Simulation summary

[PBEsol] anatase (titanium dioxide), migration of the Ru interstitial, path: the lowest for long-range travel, charge +4 (remark: a rival form or path lies close; not checked against measurements): migration volume ΔV_m = ∂E_m/∂P = -0.5 Å3
[PBEsol] alpha-Ti (P63/mmc), Nb migration by the vacancy mechanism, path: the lowest for long-range travel within one plane, on Ti's site, paired with a vacancy of Ti (remark: a rival form or path lies close; this method missed its lab check): migration volume ΔV_m = ∂E_m/∂P = -1.6 Å3, slope of migration energy vs. tensile biaxial strain in the (001) plane = 0 meV/%, minimum strain derivative of the migration barrier over orientations, uniaxial stress along [100] (tensile strain positive) = -73 meV/%, max. dE_m/dε over orientations (uniaxial stress ∥ [100], tensile ε > 0) = 91 meV/%
[HSE06] θ-Al2O3 (C2/m), N migration by the vacancy mechanism, path: the lowest for long-range travel along one line, on O's site, paired with a vacancy of O, charge -1 (remark: a rival form or path lies close; not checked against measurements): migration volume ΔV_m = ∂E_m/∂P = 1.9 Å3, slope of migration energy vs. tensile biaxial strain in the (001) plane = -33 meV/%, strain coefficient of the migration energy under uniaxial tension along [100] = 64 meV/%
[PBEsol] MgO (Fm-3m), C migration by the vacancy mechanism, path: the lowest for long-range travel, on O's site, paired with a vacancy of O, charge -2 (remark: a rival form or path lies close; not checked against measurements): migration volume ΔV_m = ∂E_m/∂P = 8.8 Å3, lowest slope of migration energy vs. tensile biaxial strain in the (001) plane among hop orientations = -201 meV/%, biaxial strain sensitivity of the activation energy for migration, (001) plane, tension positive, signed maximum over orientations = -79 meV/%, minimum strain derivative of the migration barrier over orientations, uniaxial stress along [110] (tensile strain positive) = -216 meV/%, max. dE_m/dε over orientations (uniaxial stress ∥ [110], tensile ε > 0) = 28 meV/%
[r2SCAN] alpha-quartz germanium dioxide (P3₁21), migration of the Cl interstitial, path: the lowest for long-range travel along one line, charge -1 (remark: a rival form or path lies close; not checked against measurements): migration volume ΔV_m = ∂E_m/∂P = 1.4 Å3, slope of migration energy vs. tensile biaxial strain in the (001) plane = -4 meV/%, minimum strain derivative of the migration barrier over orientations, uniaxial stress along [100] (tensile strain positive) = -35 meV/%, max. dE_m/dε over orientations (uniaxial stress ∥ [100], tensile ε > 0) = 24 meV/%
[HSE06] rhombohedral perovskite lanthanum aluminate, O-vacancy-assisted migration of O-site S, path: the lowest for long-range travel, charge +2 (remark: rough, as the host's stress is far from linear; a rival form or path lies close; an unconfirmed saddle; not checked against measurements): migration volume ΔV_m = ∂E_m/∂P = 2.3 Å3, slope of migration energy vs. tensile biaxial strain in the (001) plane = -90 meV/%, minimum strain derivative of the migration barrier over orientations, uniaxial stress along [100] (tensile strain positive) = -98 meV/%, max. dE_m/dε over orientations (uniaxial stress ∥ [100], tensile ε > 0) = 39 meV/%
[PBEsol] zinc-blende GaAs (F-43m), Mo migration by the interstitial mechanism, path: the lowest for long-range travel, charge +2 (remark: a change of spin could lower the barrier; the same calculation in r2SCAN missed its lab check): migration volume ΔV_m = ∂E_m/∂P = 15.7 Å3, lowest slope of migration energy vs. tensile biaxial strain in the (001) plane among hop orientations = -87 meV/%, biaxial strain sensitivity of the activation energy for migration, (001) plane, tension positive, signed maximum over orientations = -51 meV/%, minimum strain derivative of the migration barrier over orientations, uniaxial stress along [110] (tensile strain positive) = -53 meV/%, max. dE_m/dε over orientations (uniaxial stress ∥ [110], tensile ε > 0) = -16 meV/%